Ag in place of one Si atom in the top plane of the Si-terminated MnP-type RhSi(011) surface, unit cell with b < a < c; BEEF-vdW on rescaled rev-vdW-DF2 geometries (remark: the same calculation in rev-vdW-DF2 missed its lab check on pure metals); substitution energy of Ag for Si relative to bulk Ag and bulk Si 1.47 eV; segregation energy ΔE_seg referenced to a like site 4.2 Å beneath the surface (negative values favour this site) -1.95 eV
parallel-aligned bilayer H-MoTe2 during the sliding transition from AbA-BcB to AbA-CaC, under -2% biaxial strain, stacking listed bottom to top, anions in uppercase; rev-vdW-DF2 (remark: not checked against measurements; sensitive to the choice of valence shells); interlayer binding energy Eb 22.86 meV/Å^2; potential energy barrier for sliding one layer over the other 20.10 meV per unit cell; sliding barrier per area ΔE/A 1.948 meV/Å^2; τ_max for interlayer sliding 496 MPa
hydroxylated monoclinic HfO2(-111), with 2.3 terminal OH and 2.3 bridging OH per nm², band of the rock of CH3 bonded to Si (mixed with the bend of OH bonded to two Hf; antisymmetric Si-C stretch of CH3 bonded to Si; the 2nd highest in wavenumber of 3 such; 2 modes per cell) at the reacting site after the step O-H* + SiMe3Cl → O-SiMe3* + HCl, 1.3 nm² cell; PBEsol (remark: not checked against measurements; the product may have lower forms); IR intensity per cell with the field normal to the surface 3.3 km/mol
stepped silicon (001)-(2×1) surface, rebonded SB edge structure, all other surface sites capped by H, reaction BH2* + H* → BH* + H2(g) (elimination from an adsorbed fragment; the group's H leaves with the other site's H) at two neighbouring rebonded atoms at a step's foot (Si-BH2 and Si-H), slab model with a 4.73 nm² lateral cell; RPBE//r²SCAN+rVV10 (remark: not checked against measurements; the initial surface has a lower form; the surface rearranged as it relaxed); reaction energy to the separated products at the best site found 0.70 eV
CH2-bridged OSG (SiCOH) with CH2 at 25% of the bridging sites (modeled as Si32C16O48H32), reaction Si-C + HCl → Si-Cl + H-C of one molecule with one Si-C bond, one bond chosen as representative, 1.85 Å long, coordination 2 O + 2 C at the attacked Si and 2 H + 2 Si at the leaving C, angles to the bond at that C 110°, 110°, 111°; PBE0-D3(BJ) on r²SCAN+rVV10 geometries (remark: barely checked against measurements; the glass is a bond-switching model; probably about 0.2 eV too low, to judge by coupled cluster on molecules); energy of the transition state with respect to the separated reactants (free molecule and glass) 1.57 eV; reaction barrier measured from the molecule's most stable state beside the bond 2.08 eV
PCl3 on an initially clean (110) surface of NiAl, molecular adsorption, coverage 1.08 nm⁻²; r²SCAN+rVV10 (remark: at best metastable, as a reacted form is lower in r2SCAN+rVV10); shortest P-Ni bond length between adsorbate and surface 2.10 Å; largest change in phosphorus-chlorine bond length on adsorption 0.026 Å
W_5 adsorbed on F-for-N substituted TiN(111) (the next N layer fully replaced by F), adsorbed without reacting with the surface; r²SCAN+rVV10 (remark: this method missed its lab check; a larger cell may hold a lower, longer shape; rests on an intact structure that is metastable against reacting with the surface; an idealized termination); energy of the heaped or upright form less the flat-lying form -3.56 eV
gaseous W(OH)4, name: tetrahydroxotungsten; ωB97M-V//ωB97X-D3(BJ); W 5d character of the added electron's orbital in the geometry-optimised anion 76 %; O 2p character of the added electron's orbital in the geometry-optimised anion 10 %; H 1s character of the added electron's orbital in the geometry-optimised anion 7 %; excess-electron MO fraction outside the free atoms' occupied AO shells (optimized anion) 5 %; rms radius of the anion orbital holding the extra electron after geometry relaxation 1.4 Å
gaseous MoCpBr, name: bromo(cyclopentadienyl)molybdenum; binary-encounter-Bethe (BEB) theory on Hartree-Fock orbitals with an ωB97M-V threshold (remark: not checked against measurements; Hartree-Fock's electronic state may differ from DFT's); maximum total electron-impact ionization cross section 19.7 Å²; electron impact energy at maximum σ_ion 70 eV
gaseous SeHI, name: hydridoiodoselenium; ωB97X-D3(BJ); Hirshfeld charge on Se -0.02 e; Hirshfeld charge on H 0.05 e; Hirshfeld charge on I -0.03 e
Pd2Mg (Pnma), geometry optimized at the r²SCAN level, axis convention b < a < c; HSE06 + Boltzmann transport with a constant mean free path (remark: not checked against measurements); transverse orbital magnetoresistance Δρ/ρ at Bλ = 100 T nm (averaged over three axes) 2.9 %; transverse orbital magnetoresistance Δρ/ρ at Bλ = 1000 T nm (averaged over three axes) 55 %; longitudinal orbital MR (three-axis average, field × mean free path = 100 T nm) 1.2 %; longitudinal orbital MR (three-axis average, field × mean free path = 1000 T nm) 16 %
β-silicon nitride, substitutional Ge on the Si site adjacent to a N-site vacancy, charge -3, on the N site with 3 Si at 1.73 to 1.74 Å, atom: N with 2 Si at 1.66 Å and 1 Ge at 2.24 Å, 1.9 Å from the defect; r2SCAN; ground-state q_Bader(N) -2.17 e; shift in the QTAIM atomic charge of N from its value in the defect-free crystal 0.16 e
freestanding ZrO2 membrane with (111) faces and 3 cation layers, derived from the polar oIII polymorph (Pca2_1), polarization along c, fluorine substituted for oxygen 2:1 on both surfaces, 4 O replaced per surface per 46 Å² cell; HSE06 on r²SCAN+rVV10 geometries (remark: not checked against measurements; it may have no barrier to the lower form; only metastable; the k-mesh can miss a band edge); electron affinity from the bulk CBM at the positive polar surface 4.64 eV; electron affinity (EA) based on the bulk conduction band edge, on the face with negative polarisation charge 5.22 eV
gas-phase dissociative ionization e⁻ + MoO(OEt) → Mo(OEt) + O⁺ + 2 e⁻; ωB97M-V//ωB97X-D3(BJ) (remark: not checked against measurements); 0 K thermochemical threshold energy 20.41 eV
a (111) superlattice of perovskite SrTiO3 and SrHfO3, 3 and 1 cation planes in turn, stress-free, space group P-1, pseudocubic axes a ≤ b ≤ c; LDA (remark: not checked against measurements); lattice parameter a 3.883 Å; b-axis lattice constant 3.886 Å; unit-cell edge length c 3.937 Å; volume per f.u. 59.41 Å3; ⟨B–X–B⟩ angle (B = octahedral cation, X = bridging anion) 166.8 °; maximum absolute deviation of the lattice angles α, β, γ from 90° 0.2 °
amorphous phase of InGaZnO4 (3 K/ps quench), Ga atom (neighbours O at 1.82, 1.82 and 1.89 Å; nearest metal In at 2.81 Å; 1.9 Å from the defect) with the most spin in its sphere at an O vacancy holding one H (charge 0; as H on metal; the missing O was bonded to 2 In, 1 Ga and 1 Zn; nearest metals Zn at 1.9 Å, Ga at 1.9 Å, In at 2.0 Å, In at 2.4 Å and Zn at 3.2 Å); LAK on r²SCAN geometries (remark: a learned potential made the glass; it may ionize in a larger cell; this form is never the stable one in HSE06); l = 0 component of the spin population in the atom's PAW augmentation sphere 0.070 electrons; p-orbital spin population in the atom's PAW sphere 0.096 electrons; on-site d spin population (PAW sphere) 0.014 electrons
aqueous cleavage of the P-O bond of [PH(O)2-OPH(O)2]²⁻ by water, neat H₂O, 3 added explicit H₂O, direct route other than the lowest-lying one located, no intermediate adduct; PBE0-D3(BJ)/SMD//B3LYP-D4 (remark: this method missed its lab check; continuum solvation is poor at so high a charge); overall free-energy barrier ΔG‡ (25 °C, largest climb from the reactants or any earlier minimum) 131.7 kJ/mol
alpha-quartz silica, substitutional C on the Si site adjacent to a Li interstitial, charge -1, C1 symmetry, local vibrational mode: the 3rd highest of 3, in a phonon gap; RPBE at r²SCAN's lattice (remark: its lab check passed, but had no case like this); harmonic wavenumber ν̃ 931 1/cm
amorphous In-Zn-O with In:Zn = 1:1, O atom (bonded to 1 In and 3 Zn; 3.92 Å from the defect) at an O vacancy holding one H (charge -1; as H on metal; the missing O was bonded to 3 In and 1 Zn; nearest metals In at 1.7 Å, In at 2.3 Å, In at 2.5 Å, In at 2.5 Å and Zn at 3.5 Å); r2SCAN (remark: such values missed their lab check; a learned potential made the glass; it may ionize in a larger cell; metals trap two of the electrons, and in HSE06 such forms are almost never as stable as charge +1; the sign means little, as η is near 1); ¹⁷O quadrupolar coupling constant C_Q -2.48 MHz; asymmetry parameter η of the electric field gradient tensor 0.93
the gas-phase reaction Nb(OtBu)5 → Nb(OtBu)4 + OtBu; a collision-limit estimate on ωB97M-V//PBE0-D3(BJ) (remark: not checked against measurements); log10 k∞ (s⁻¹), upper bound, 200 °C -18.5; log10 k∞ (s⁻¹), upper bound, 300 °C -11.7; log10 k∞ (s⁻¹), upper bound, 400 °C -7.0
(La, Cl)-codoped TiO2 in the α-PbO2 structure (2 La_Ti + 2 Cl_O in 8 f.u.), lowest-energy configuration found, zero stress; PBEsol (remark: the same calculation in r2SCAN+rVV10 missed its lab check; the rutile cell is probably only metastable; the rutile cell is partly reconstructed; the α-PbO2-type cell is partly reconstructed; these methods wrongly put other TiO2 phases below rutile; the α-PbO2-type cell's phonons weren't tested); total energy referenced to the rutile polymorph -119.8 meV per formula unit
gaseous SiF3(NEt2)⁺, doublet, cation of: (diethylamino)trifluorosilane; ωB97X-D3(BJ); center-to-ligand Si-F separation 1.556 Å; d(Si–N) 1.803 Å; min ∠F-Si-F 112 °; maximum F-Si-F angle 113 °; minimum bond angle θ(F–Si–N) 105 °; widest angle at silicon between Si–F and Si–N bonds 107 °
gas-phase reaction Ge(iPr)4 → GeH(iPr)3 + propene; ωB97M(2)//PBE0-D3(BJ) (remark: not checked against measurements); single-step enthalpy barrier at 298 K 385.5 kJ/mol
adsorbate-free Ru(0001) surface, ordered monolayer of the carboxylic acid C13H10O2 (R-COOH → RCOO* + ½ H2, R = biphenyl-4-yl), 3.17 × 10¹⁴ molecules/cm², 1 per cell; BEEF-vdW on rev-vdW-DF2 geometries (remark: this kind of calculation missed its lab check; such changes were mostly too negative); work function shift relative to the uncoated surface -1.34 eV
CuAu-ordered AlGaAs2 (P-4m2), substitutional C on the Ga site, atomically ordered alloy; G0W0 from r²SCAN + r²SCAN relaxation energies (remark: not converged with the cell's size; not checked against measurements); trap level Et − Ev (0/+) 1.30 eV; trap level Et − Ev (-/0) 1.61 eV
dissociation of an isolated PCl2(NCO) molecule into PCl(NCO) and Cl⁻ upon capture of a free electron; PBE0-D3(BJ)//ωB97X-D3(BJ) (remark: not checked against measurements); 0 K thermochemical threshold energy -0.27 eV
electron-impact ion-pair formation from gas-phase ReOF giving ReF⁺ and O⁻; B2GP-PLYP-D3(BJ)//ωB97X-D3(BJ) (remark: not checked against measurements); 0 K thermochemical threshold energy 13.73 eV
bare Co(0001), C atom (bonded to 3 H and C) of intact adsorbed EtSH, coverage 1.19 per nm²; r²SCAN on r²SCAN+rVV10 geometries (remark: at best metastable, as a reacted form is lower; the hole is probably overscreened in this small cell); net Bader charge of the core-ionized carbon atom, core-hole charge included -1.11 e; extra electrons in the adsorbate's Bader volumes with the core hole relative to the ground state (overestimate of charge transfer) 0.50
amorphous Ga-Zn-O with Ga:Zn = 2:1, O atom (bonded to 1 Ga and 3 Zn; 3.99 Å from the defect) at an O vacancy holding one H (charge +1; as H on metal; the missing O was bonded to 2 Ga and 2 Zn; nearest metals Ga at 1.8 Å, Zn at 2.1 Å, Ga at 2.4 Å, Zn at 2.6 Å and Ga at 3.4 Å); r2SCAN (remark: such values missed their lab check; a learned potential made the glass); ¹⁷O quadrupolar coupling constant C_Q -4.21 MHz; asymmetry parameter η of the electric field gradient tensor 0.55
W(110) (clean surface), reaction HfCl4 → HfCl3* + Cl* at a full inhibitor layer of trimethoxy(phenyl)silane (bound by SiPh(OMe)3 → SiC9H13O3* + ½ H2; 1.3 per nm²), less one molecule per cell,, 1.48 nm² of surface per supercell; rev-vdW-DF2//r²SCAN+rVV10 (remark: not checked against measurements); apparent barrier (transition state vs. separated reactants) -2.70 eV; activation barrier from the adsorbed state 0.06 eV; ΔETS = ETS(with inhibitor) − ETS(without inhibitor), best site on each surface -0.08 eV; reaction energy with the products still adsorbed, referenced to the separated reactants -2.79 eV
reaction Ir(acac)2* → Ir(CH3C(O)CHC(CH2)O)(acac)* + H* on Si-terminated IrSi(011) (axes b < a < c), acac: acetylacetonate; harmonic transition-state theory on optB88-vdW//rev-vdW-DF2 (remark: the same calculation in rev-vdW-DF2 missed its lab check on barriers); log10 kf(200 °C) in s⁻¹ 6.4; log10 kf(300 °C) in s⁻¹ 7.3; log10 kf(400 °C) in s⁻¹ 8.0; log10 of the backward rate constant in site⁻¹ s⁻¹ at 300 °C and unit coverages 9.9
the gas-phase dissociation TaCl4(StBu) → TaCl3(StBu) + Cl; B2GP-PLYP-D3(BJ)//ωB97X-D3(BJ) (remark: not checked against measurements); D_0 3.60 eV